[r2SCAN+rVV10] NaLi4I5 in I4/mmm: mean Na Bader volume = 9.3 Å^3, mean Li Bader volume = 4.3 Å^3, mean I Bader volume = 50.5 Å^3
[r2SCAN meta-GGA] Ag2 Yb1 in #74: real part of the dielectric function at 633 nm = -12, absorptive part ε_2 of the complex permittivity for 633 nm light = 16
[r2SCAN meta-GGA] Ag3 Mn1 S4 in #121: formation enthalpy = -0.26 eV per atom
[r2SCAN meta-GGA] Cu1 Sn1 Zr1 in #186: elastic modulus c11 = 212 GPa, elastic modulus c12 = 80.7 GPa, elastic modulus c13 = 69.5 GPa, elastic modulus c33 = 157 GPa, elastic modulus c44 = 76.6 GPa
[r2SCAN meta-GGA] Ag3 Sn1 in #25: unscreened Drude plasma frequency ħω_p = 7.39 eV, unscreened plasma energy (minimum over polarisation directions) = 7.01 eV, lowest bulk plasmon energy = 10.71 eV, localized surface plasmon resonance quality factor −ε_1/ε_2 at 633 nm = 0.80, solar absorptance α_s (opaque) = 23 %, VLT (10 nm film) = 25 %
[r2SCAN meta-GGA] Ag1 O1 Sc3 in #221: volume-specific absorption cross-section σ_abs/V of a small sphere in H₂O (400–700 nm) = 21 μm²/μm³, volume-specific absorption cross-section σ_abs/V of a small sphere in H₂O (700–1350 nm) = 6.1 μm²/μm³
[r2SCAN meta-GGA] Ba3Pt7B2 in R-3m: NN Pt–B separation = 2.18 Å, Pt–Pt nearest-neighbor distance = 2.81 Å, NN Ba–Pt separation = 3.22 Å
[r2SCAN meta-GGA] Ir1 Rh1 Sb2 Ti2 in #6: electron m* (∥ b) = 0.71 mₑ, electron effective mass m_e* at 19° to [101] = 0.72 mₑ, electron effective mass m_e* at 16° to [10−1] = 0.73 mₑ